First-principles data

We ran r²SCAN+rVV10 on Bi3 In4 Sb1 in P4mm and found that its net moment is 0.00 μB/atom. When B1 Li1 N4 Si2 in Pmn2$_{1}$ is calculated with r²SCAN, the net moment is 0.00 μB/atom. When LuYCo4 in Immm is calculated with r²SCAN, the net moment is 0.00 μB/atom. When Mo1 N3 Ti4 in Cmcm is calculated with r²SCAN, the net moment is 0.00 μB/atom. We ran PBE0 on Be1 Cl2 in Pa$\bar{3}$ and found that its net moment is 0.00 μB/atom. We ran r²SCAN+U on Cs4NiO4 in I-4 (remark: the magnetic order is undecided) and found that its net moment is 0.22 μB/atom. When Nb4 S18 Sc1 Ta1 in Pm is calculated with vdW-DF-cx, the net moment is 0.00 μB/atom. When Bi1 Ga1 O3 in Pc is calculated with r²SCAN, the net moment is 0.00 μB/atom. When BS in I4/m is calculated with r²SCAN, the net moment is 0.00 μB/atom. We ran GGA-PBEsol on LaCuSi3 in I4mm and found that its net moment is 0.00 μB/atom. When La2RuIrB2 in P21 is calculated with GGA-PBEsol, the net moment is 0.00 μB/atom. When In4 O5 W1 in I4/m is calculated with r²SCAN+rVV10, the net moment is 0.00 μB/atom.